crystal  space group  system  functional  remark  result
hexagonal BaGa3(10-11)  P6_3/mmc, hexagonal  film 3.6 angstroms in thickness  r²SCAN  -  average nearest-neighbor distance ⟨d_NN⟩ 2.770 angstrom; film thickness measured between the outermost atomic centers 2.526 angstrom; minimum distance between any two atoms 2.436 angstrom
monoclinic Fe2PtCo4Ni2  C2/m, monoclinic  -  BEEF-vdW  -  density of states N(E) averaged over approximately E_F ± 0.4 eV 1.022 states/eV per atom; spin polarization P close to the Fermi level -60.25 %; largest single-site spin moment (m_max) 2.680 μB
trigonal InAlAsSb(11-20)  P3m1, trigonal  film 8.6 angstroms in thickness  r²SCAN  -  theoretical lowest direct bandgap 1.588 eV
RbKAuBr4  Pmmm  -  rSCAN  -  ΔH_f -1.31 eV per atom
orthorhombic Cd8SeTe7  Pmm2, orthorhombic  -  mBJ  -  hole conductivity effective mass (directional harmonic mean) 0.313 m_0; 50th-percentile optical transition energy 5.023 eV
tetragonal CaNiRuGe2  I-4m2, tetragonal  neutral interstitial N (N_i), 25-atom simulation cell, with respect to the elemental phases  rVV10  doubtful: it includes the strain energy of another functional's geometry  energy of formation 0.88 eV
monoclinic Fe5Ni7  C2/m, monoclinic  -  GGA-PBEsol  -  lowest q = 0 optical phonon frequency ν_opt (minus sign if imaginary) 152.1 cm-1
hexagonal Ge3SiC4  P-6m2, hexagonal  neutral Si-on-Ge antisite defect (Si_Ge) (site 2 of 2), 32-atom simulation cell, with respect to the elemental phases  MACE-MPA-0+D3(BJ) (machine-learned potential)  -  energy of formation -2.41 eV